Simulation summary

When CaCrMnP2 in I-4m2 is calculated with TM, the net magnetization is 0.7 μB per atom.
We ran AM05 on Ir2Cu2Ni in R-3m (constrained to the Ir2Cu2Pd lattice) and found that its net magnetization is 0.1 μB per atom.